DFT results

formula & symmetry & system & functional & remark & result \\
\hline
NdBiSbO$_{4}$I & I4/mmm, no. 139 & - & PBEsol+SOC & - & density of states within about 0.4 eV of the Fermi energy 0.613 states/eV per atom; largest local spin magnetic moment μ$_{spin}$ 2.761 μB; largest single-atom μ$_{orb}$ (magnitude) 1.842 μB \\
Yb$_{3}$PbO & Pm$\bar{3}$m, no. 221 & - & HSEsol+SOC & - & density of states within about 0.4 eV of the Fermi energy 0.100 states/eV per atom \\
B2 ruthenium aluminide & - & - & r2SCAN & - & density of states within about 0.4 eV of the Fermi energy 0.737 states/eV per atom \\
Nb$_{2}$Si & I4/mcm, no. 140 & - & r2SCAN & - & density of states within about 0.4 eV of the Fermi energy 0.663 states/eV per atom \\
Ir2AuZn3 & P2/m & - & HISS & - & density of states within about 0.4 eV of the Fermi energy 0.148 states/eV per atom \\
L12 TaIr$_{3}$ & - & substitutional W impurity at the Ta site (W$_\text{Ta}$), 1 of 8 replaced & TM & - & density of states within about 0.4 eV of the Fermi energy 0.367 states/eV per atom \\
Sr$_{4}$Au$_{5}$Ge$_{3}$ & Cm, no. 8 & substitutional Zn impurity at the Au site (Zn$_\text{Au}$) (site 4 of 5), 1 of 15 replaced & r2SCAN+D3(BJ) & - & density of states within about 0.4 eV of the Fermi energy 0.302 states/eV per atom \\
Ge$_{3}$SiC & Cm, no. 8 & substitutional B impurity at the C site (B$_\text{C}$) (next to 3 Ge and 1 Si), 1 of 6 replaced & r2SCAN & - & density of states within about 0.4 eV of the Fermi energy 0.087 states/eV per atom \\
AlB$_{3}$N$_{3}$As & Pm, no. 6 & substitutional O impurity at the N site (O$_\text{N}$) (site 3 of 3), 1 of 12 replaced & vdW-DF-cx & - & density of states within about 0.4 eV of the Fermi energy 0.194 states/eV per atom \\
B20 PtAl & - & substitutional Ru impurity at the Pt site (Ru$_\text{Pt}$), 1 of 16 replaced & HSE06 & - & density of states within about 0.4 eV of the Fermi energy 0.276 states/eV per atom \\
HfAs & R3m, no. 160 & substitutional Ta impurity at the Hf site (Ta$_\text{Hf}$) (site 2 of 2), 1 of 14 replaced & r2SCAN+SOC & - & density of states within about 0.4 eV of the Fermi energy 0.348 states/eV per atom \\
TiPd2Zn3 & P4mm & neutral Ti vacancy, 24-atom cell & HSE06 & - & density of states within about 0.4 eV of the Fermi energy 0.349 states/eV per atom; spin polarization around the Fermi energy 2.81 %; net magnetic moment of the simulation cell (spin only) 1.268 μB; largest local spin magnetic moment μ$_{spin}$ 0.835 μB \\
Bi2Te3-type indium(III) telluride & R$\bar{3}$m, no. 166 & - & rev-vdW-DF2 & - & density of states within about 0.4 eV of the Fermi energy 0.382 states/eV per atom \\
Nb$_{3}$In & P4/mmm, no. 123 & neutral In vacancy (V$_\text{In}$), 32-atom host supercell & HSE06 & - & density of states within about 0.4 eV of the Fermi energy 0.498 states/eV per atom \\
1T-vanadium disulfide & P$\bar{3}$m1, no. 164 & substitutional Mo impurity at the vanadium site (Mo$_\text{V}$), 1 of 9 replaced & BEEF-vdW & doubtful: it relaxed to a cell whose proportions differ from the given one's by over 8% & density of states within about 0.4 eV of the Fermi energy 0.539 states/eV per atom; spin polarization around the Fermi energy 11.93 %; net magnetic moment of the simulation cell (spin only) 2.789 μB; largest local spin magnetic moment μ$_{spin}$ 0.426 μB \\
1T-tantalum disulfide & P$\bar{3}$m1, no. 164 & - & LDA & - & density of states within about 0.4 eV of the Fermi energy 0.427 states/eV per atom \\
CaMg4Ag2 & P42/mnm & neutral Mg vacancy, 28-atom cell & optPBE-vdW & - & density of states within about 0.4 eV of the Fermi energy 0.438 states/eV per atom \\
AcCoOsO$_{6}$ & P312, no. 149 & neutral H in an interstitial position (H$_\text{i}$), 27-atom host supercell & r2SCAN+rVV10 & - & density of states within about 0.4 eV of the Fermi energy 0.230 states/eV per atom; spin polarization around the Fermi energy 92.95 %; net magnetic moment of the simulation cell (spin only) 7 μB; largest local spin magnetic moment μ$_{spin}$ 1.349 μB \\
Sr$_{2}$PdIn$_{2}$Sn$_{4}$ & I4/mmm, no. 139 & neutral In antisite on the Sn site (In$_\text{Sn}$), 36-atom host supercell & PBEsol & - & density of states within about 0.4 eV of the Fermi energy 0.469 states/eV per atom \\
In6Se3S2 & C2/m & neutral S vacancy, 33-atom cell & optB88-vdW & - & density of states within about 0.4 eV of the Fermi energy 0.212 states/eV per atom \\
FeCo$_{3}$Si$_{4}$ & R3, no. 146 & - & PBEsol & - & density of states within about 0.4 eV of the Fermi energy 0.613 states/eV per atom; spin polarization around the Fermi energy -20.54 %; largest local spin magnetic moment μ$_{spin}$ 0.371 μB \\
TiTaWMo & F$\bar{4}$3m, no. 216 & neutral Mo vacancy (V$_\text{Mo}$), 32-atom host supercell & HISS & - & density of states within about 0.4 eV of the Fermi energy 0.984 states/eV per atom \\
CoPtZn$_{2}$ & Fm$\bar{3}$m, no. 225 & - & HSE06 & doubtful & density of states within about 0.4 eV of the Fermi energy 0.318 states/eV per atom \\
Sc$_{2}$Zr$_{3}$Co$_{2}$ & P$\bar{1}$, no. 2 & - & WC & - & density of states within about 0.4 eV of the Fermi energy 1.166 states/eV per atom \\
Ag$_{5}$Al$_{7}$ & Pm, no. 6 & - & r2SCAN+rVV10+SOC & - & density of states within about 0.4 eV of the Fermi energy 0.257 states/eV per atom \\
CaScSb & P4/nmm, no. 129 & neutral Sc vacancy (V$_\text{Sc}$), 24-atom host supercell & OFR2 & - & density of states within about 0.4 eV of the Fermi energy 0.898 states/eV per atom \\
WTi$_{3}$O$_{8}$ & Immm, no. 71 & neutral Ti vacancy (V$_\text{Ti}$) (site 2 of 2), 36-atom host supercell & rMS-RPBEl & - & density of states within about 0.4 eV of the Fermi energy 0.281 states/eV per atom; spin polarization around the Fermi energy 37.74 %; net magnetic moment of the simulation cell (spin only) 1.966 μB; largest local spin magnetic moment μ$_{spin}$ 0.469 μB \\
L10 CoPt & P4/mmm & Mo substituting for Pt, 1 in 16 & r2SCAN & doubtful & density of states within about 0.4 eV of the Fermi energy 0.891 states/eV per atom; spin polarization around the Fermi energy -54.28 %; net magnetic moment of the simulation cell (spin only) 35.93 μB; largest local spin magnetic moment μ$_{spin}$ 2.143 μB \\
Ti$_{3}$AlC & R$\bar{3}$m, no. 166 & substitutional W impurity at the Al site (W$_\text{Al}$), 1 of 7 replaced & r2SCAN & - & density of states within about 0.4 eV of the Fermi energy 0.564 states/eV per atom \\
CaPd$_{6}$Cu$_{6}$ & C2/m, no. 12 & neutral Cu antisite on the Pd site (Cu$_\text{Pd}$) (site 3 of 3), 26-atom host supercell & BEEF-vdW & - & density of states within about 0.4 eV of the Fermi energy 0.336 states/eV per atom \\
D022 TaPd3 & I4/mmm & V substituting for Pd (site 1 of 2), 1 in 27 & r2SCAN+D3(BJ) & - & density of states within about 0.4 eV of the Fermi energy 0.426 states/eV per atom; spin polarization around the Fermi energy 1.78 %; net magnetic moment of the simulation cell (spin only) 1.677 μB; largest local spin magnetic moment μ$_{spin}$ 1.214 μB \\
Mg$_{3}$PtPd$_{2}$Zn$_{3}$ & P$\bar{6}$2m, no. 189 & - & HSE12 & - & density of states within about 0.4 eV of the Fermi energy 0.270 states/eV per atom \\